DFT results

According to LDA, TlInS (space group C2/m, monoclinic) has a theoretical band gap of 0.00 eV.
At the HSE06 level, CsV2S2O (space group P4/mmm, tetragonal) shows a theoretical band gap of 0.00 eV.
According to HSE06, TaV5C4 (space group P4/m) has a theoretical band gap of 0.00 eV.
At the DD-r²SCANH level, vacancy-ordered double perovskite Rb2SeBr6 (-2.4% [111] uniaxial strain) shows a theoretical band gap of 3.32 eV.
According to GW (G₀W₀@PBE), Al4Si3GeO14 (space group R-3m, rhombohedral) has a theoretical band gap of 4.96 eV.
At the GGA-PBEsol level, YNi3Si2 (space group P6/mmm, hexagonal) shows a theoretical band gap of 0.00 eV.
At the M05 level, LaCu2BiO2Se2 (space group Cmm2, orthorhombic) shows a theoretical band gap of 2.69 eV.
At the HSE06 level, CoPd2PtTe6 (space group R-3, rhombohedral) shows a theoretical band gap of 0.00 eV.
At the HSE06 level, Be2Si2P3As (space group P1, triclinic) (P1 ordering, 58% unlike pairs) shows a theoretical band gap of 1.12 eV.
At the HSE06+D3(BJ) level, NbMoWReSe8 (space group Pmm2, orthorhombic) shows a theoretical band gap of 0.00 eV.
At the DD-r²SCANH level, lanthanum disilicate (space group C2/m, monoclinic) shows a theoretical band gap of 7.67 eV.
According to optB86b-vdW, TiRu7 (space group Fm-3m) (on the lattice of TiCo7) has a theoretical band gap of 0.00 eV.
At the HSE06 level, InCr4NiSe8 (space group F-43m) (+1.5% uniaxial strain along [001]) (remark: doubtful: the run may have ended in a false, metastable or unconverged electronic or spin state) shows a theoretical band gap of 0.00 eV.
According to rMS-RPBEl, TlCdCrBr6 (space group P312, trigonal) (lattice fixed to that of TlCdCrCl6) has a theoretical band gap of 1.45 eV.
At the GGA-PBEsol level, calcium tetraborate (space group Cmcm, orthorhombic) shows a theoretical band gap of 6.63 eV.
At the LDA level, Mn3SnGe2 (space group P6/mmm, hexagonal) shows a theoretical band gap of 0.00 eV.